Simulation summary

Q: What does r2SCAN+rVV10 give for trigonal B2 Cs2 O7 Sb2 (P3̄m1)?
A: The volume is 16.1 Å³ per atom.

Q: What does r²SCAN give for hexagonal Al3 Ni2 Yb1 (P6/mmm)?
A: The volume is 15.6 Å³ per atom.